DFT results

Within r2SCAN+rVV10, LiSr3OsO6 in R-3c, No. 167 is found to have a volume of 13.5 Å³ per atom.
Ba2Mn3As4 in Ibam, No. 72 was studied in r2SCAN meta-GGA, where its volume equals 24.6 Å³ per atom.
Within r2SCAN+U, KNiO2 in P212121 is found to have a net magnetization of 0.00 Bohr magnetons per atom.
Within GGA-PBE, Cs2TaTe3 in Imm2, No. 44 is found to have a formation enthalpy of -0.71 eV per atom.
Within r2SCAN+rVV10, Mg2(BH4)F3 in R-3, No. 148 is found to have a theoretical density of 1.65 g cm⁻³, a decomposition energy (negative if stable) of 98 meV/atom and a crystal binding energy relative to isolated atoms of 3.98 eV per atom.
Within r2SCAN meta-GGA, SrCoF6 in R-3, No. 148 is found to have a net magnetization of 0.12 Bohr magnetons per atom.
GdUPt2 in Amm2 was studied in r2SCAN meta-GGA, where its formation enthalpy equals -1.07 eV per atom.
KFeOF2 in P4/mmm, No. 123 was studied in GGA-PBE, where its volume equals 13.4 Å³ per atom.